Simulation summary

r2SCAN+D3(BJ) gives the point defect Zr(Bi) in pyroxene-type GaBiO₃ (1 in 8) a net spin magnetization integrated over the cell of 1 μB and a max. atomic spin moment ms of 0.116 μB.
r2SCAN gives the (010) AlGaPSb surface (Cm) (10.2 Å film) a surface energy γ of 0.6 J m⁻².
HSE12+SOC gives a (010)-oriented film of Sn₂Pb₃Se₅ (about 9 Å thick ({100} on the underlying cubic axes)) a calculated Eg^dir of 0.415 eV.
HSE06 gives Ba₄C₂N₄Br₂ICl (P1) a formation energy of -1.6 eV per atom.
PBEsol predicts that Ag5SF4 (I4/m) (remark: without LO-TO splitting) has an ω_max(Γ) of 317 cm⁻¹.
rSCAN gives MnCo2Fe3 (P-3m1) (remark: doubtful: it includes the strain energy of another functional's geometry) an E_mix (ref. CoFe and MnFe, both Pm3̄m) of -41.51 meV/atom.
r2SCAN gives Cd₄RbCs₃O₂Se₄ (P1) a formation energy of -1.2 eV per atom.
mTASK gives HfO₂ (hafnium oxide) (P4₂/nmc) a calculated max. energy gap near EF of 6.280 eV and a calculated highest occupied to lowest unoccupied eigenvalue gap of 6.280 eV. When HfO2 (monoclinic, P21/c) is measured, the band gap is 5.7 eV.
PBEsol gives a (001)-oriented film of GaRuO₄ (about 8 Å thick ({101} on the underlying tetragonal axes), with Se for the outermost O) a mean density of states in a window of roughly ±0.2 eV centred on EF of 0.448 states/eV per atom.
PBEsol predicts that the (10-10) surface of PdRuF6 (R-3) (5.8 Å film) has a mean nearest-neighbor separation of 1.896 angstrom, a distance between the top and bottom atomic planes of the slab of 7.077 angstrom and a minimum interatomic distance of 1.835 angstrom.
AM05 gives the point defect Cl(C) (site 3 of 3) in Nb₂Ta₄C₅ (C2/m) (20% Cl) a mean density of states in a window of roughly ±0.4 eV centred on EF of 0.446 states/eV per atom.
PBEsol gives the point defect Se(Mg) in VMgO₃ (Cmcm) (1 in 8) a net spin magnetization integrated over the cell of 6 μB and a max. atomic spin moment ms of 0.728 μB.